{"formula": "C15 HfFe2", "sg": "No. 227", "xc": "r2SCAN meta-GGA", "free-carrier plasma energy without interband screening [eV]": 3.93, "lowest plasmon energy [eV]": 18.74, "solar absorptivity of the opaque material [%]": 41, "visible light transmittance of a 10 nm film [%]": 15, "average imaginary part of the interband relative permittivity (800–2500 nm)": 32}